Mg3Pd6Ag2Au (C2/m), +1.6% biaxial strain in the (001) plane, other dimensions held
functional: optB88-vdW
calculated Eg: 0.0 eV

ordered PbSe0.2Te0.8 (R3m)
functional: HSE06
calculated Eg: 1.0 eV

VW (Pm-3m)
functional: HISS
calculated Eg: 0.0 eV

Rb2MgGeTe4 (I-42m)
functional: HSE06
calculated Eg: 1.6 eV

Eu2Ag2Al (Immm)
functional: HISS
calculated Eg: 0.0 eV

BaCN2 (R-3m)
functional: HSE06
calculated Eg: 4.0 eV

MgZn2Sc2O6 (R3m)
functional: HSE06
calculated Eg: 4.3 eV

ZnS (P3m1)
functional: DD-RSH-CAM
calculated Eg: 4.1 eV
measured: ZnS (zincblende, F-43m): band gap 3.68 eV (300 K)

rocksalt OZn
functional: HISS
calculated Eg: 3.8 eV
measured: OZn (phase not stated): band gap 3.2 eV (near room temperature)

HfRh2Cu (Fm-3m)
functional: HISS+SOC
calculated Eg: 0.0 eV

MoSe6SnTa (P3m1)
functional: LAK
calculated Eg: 0.0 eV

MgSeS (Cm)
functional: HSE03
calculated Eg: 1.1 eV